First-principles data

Q: What does optB88-vdW give for orthorhombic RbRu2Ge2 (Fddd) (remark: doubtful: it includes the strain energy of another functional's geometry)?
A: The ΔEf is -0.06 eV per atom.

Q: What does r2SCAN give for α-zirconium(11-20) (P6_3/mmc) (9.7-Å-thick slab)?
A: The DOS near EF (about ±0.2 eV) is 0.810 states/eV per atom.

Task: estimate the HSE06@PBE result for a nanosheet of rhombohedral ordered CdI1.5Cl0.5 (R-3m) (2-layer slab).
Answer: VBM depth below vacuum 6.89 eV

Task: estimate the LDA result for trigonal Ti2VCN2 (P-3m1) (remark: doubtful).
Answer: DOS near EF (about ±0.2 eV) 0.473 states/eV per atom

Q: What does r2SCAN give for monoclinic ordered W0.5Mo0.5HfS2.5Se1.5 (Pm) (remark: doubtful: it includes the strain energy of another functional's geometry)?
A: The mixing energy relative to WMo3S5Se3 and WHf3S5Se3 in the Pm structure is 74.58 meV/atom.

Task: estimate the HSE06@PBE result for rhombohedral ordered Sn0.2Si0.8C (R3m).
Answer: computed maximum gap around the Fermi energy 1.621 eV and computed energy of the lowest unoccupied state relative to the highest occupied state 1.621 eV

Task: estimate the PBE result for neutral interstitial copper in trigonal SnGe4Si (P3m1) (54 atoms per supercell).
Answer: greatest distance moved by any host atom 0.082 angstrom

Task: estimate the PBEsol result for tetragonal Fe3Co2Ni(1 1 0) (P4/mmm) (4.0-Å-thick slab).
Answer: DOS near EF (about ±0.2 eV) 0.662 states/eV per atom, spin polarisation of the electronic states near the Fermi level -56.85 % and maximum site-projected spin moment 2.858 μ_B

Q: What does HSE06 give for α-cristobalite silica(0 0 1) (P4_32_12) (7.0-Å-thick slab)?
A: The computed VBM–CBM gap is 5.23 eV.
As measured, bulk SiO2 (phase not stated) has a band gap of 9.0 eV (indirect).

Q: What does PBEsol give for a neutral vacancy on the oxygen sublattice in manganese aluminate spinel (28 atoms per supercell)?
A: The M_tot per cell is 0.000 μ_B and the maximum site-projected spin moment is 4.338 μ_B.

Q: What does r2SCAN give for a neutral vacancy on the hafnium sublattice (site 2 of 2) in tetragonal ordered Hf0.8Ti0.2N (I4/mmm) (50 atoms per supercell)?
A: The DOS near EF (about ±0.4 eV) is 0.282 states/eV per atom.

Q: What does LDA give for orthorhombic MnCoB4(1 1 0) (Pmm2) (9.4-Å-thick slab)?
A: The DOS near EF (about ±0.2 eV) is 0.395 states/eV per atom.

Task: estimate the PBEsol result for a neutral Sb-on-Pt antisite in pyrite-type PtSb2 (Pa-3) (24-atom cell).
Answer: DOS near EF (about ±0.4 eV) 0.286 states/eV per atom

Task: estimate the PBE result for rhombohedral HfZrCN(11-20) (R3m) (9.7-Å-thick slab).
Answer: DOS near EF (about ±0.2 eV) 0.367 states/eV per atom

Task: estimate the PBE result for tetragonal LiTiO2(1 1 0) (P4/mmm) (10.5-Å-thick slab).
Answer: surface energy per unit area 0.69 J m-2

Q: What does r2SCAN give for trigonal ordered In0.25Ga0.75P(11-20) (P3m1) (9.9-Å-thick slab)?
A: The computed VBM–CBM gap is 1.77 eV.

Q: What does PBE give for monoclinic niobium ditelluride?
A: The DOS near EF (about ±0.4 eV) is 0.409 states/eV per atom.

Task: estimate the r2SCAN result for Cd substituting for In in ScInSi2O7 (C2) (1 in 4).
Answer: length of lattice vector a 6.600 angstrom, unit-cell parameter b 8.609 angstrom, lattice parameter c 4.710 angstrom, average nearest-neighbor distance at the 6-coordinate dopant site 2.319 angstrom and relative change in volume per atom 0.812 %

Q: What does PET-MAD-S 1.6 (machine-learned potential) give for hcp magnesium(10-10) (11.0-Å-thick slab)?
A: The surface energy per unit area is 0.69 J m-2.
Measurements on Mg (P63/mmc) find a mean surface energy of 0.79 J/m².

Task: estimate the PBE result for monoclinic NiVTe4(0 1 0) (P2_1/m) (5.4-Å-thick slab) (remark: doubtful: it includes the strain energy of another functional's geometry).
Answer: surface energy per unit area 0.36 J m-2

Q: What does PBEsol give for the (001) surface of rock-salt HfC (Fm-3m) (11.4 Å film)?
A: The DOS near EF (about ±0.2 eV) is 0.147 states/eV per atom.

Task: estimate the r2SCAN+rVV10 result for tetragonal hafnium silicate (I4_1md) (remark: doubtful: the cell and its end members may not have kept one structure).
Answer: mixing energy relative to HfO2 and SiO2 in the P42/mnm structure 180.8 meV/atom

Task: estimate the SevenNet-0 (machine-learned potential) result for monoclinic yttrium oxide (P2_1/m).
Answer: ΔEf -3.51 eV per atom
Experimentally, Y2O3 (cubic, Ia-3) has a formation enthalpy of -455.4 kcal/mol (298 K).

Task: estimate the PBE result for rhombohedral ordered Ga0.5Al0.5P0.5Sb0.5(11-20) (R3m) (8.3-Å-thick slab).
Answer: surface energy per unit area 0.46 J m-2